crystal  space group  theory  lattice thermal conductivity κa at 300 K from r2SCAN BTE calculations [W/mK]  κL along b at 300 K (r2SCAN, phonon BTE) [W/mK]  c-axis lattice thermal conductivity at 300 K from the Boltzmann transport equation with r2SCAN [W/mK]  r2SCAN BTE mean free path Λ50 at 50% thermal conductivity accumulation at 300 K [nm]  κL (avg., isotopically pure, 300 K, r2SCAN-BTE) [W/mK]  four-phonon scattering rate of heat-carrying phonons normalized to their total rate at 300 K (Boltzmann equation, r2SCAN functional) [%]
SrTi2O5  C2  r2SCAN meta-GGA  1.54  2.55  1.72  1.8  1.93  16.6